Computed values

The complex formed by a magnesium substitutional on zinc and a vacancy on the oxygen sublattice in zinc monoxide (spin state with total moment 0 μB for defect charge +2 and 1 μB for defect charge +1) was studied in DFT-HSE06 (remark: one charge is never the lowest (negative U); the pair isn't bound at some charges; from an extrapolated curve; such barriers missed their lab check, and real ones can be far lower), where its classical capture barrier from the configuration-coordinate curves (electron capture at charge +2) equals 0.08 eV, its Marcus capture barrier (electron capture at charge +2) equals 0.10 eV and its Marcus capture barrier (hole capture at charge +1) equals 0.16 eV.
a shorted capacitor of wurtzite Ga0.67Sc0.33N (0001) between Mo(110) electrodes (8 cation planes thick, ordered alloy with zigzag chains of the rarer cation, bcc Mo strained to fit the film, single domain) was studied in r2SCAN+rVV10 (remark: not checked against measurements), where its lower principal strain of the electrode to fit the film (positive if tensile) equals -3.3 % and its higher principal strain of the electrode to fit the film (positive if tensile) equals 5.2 %.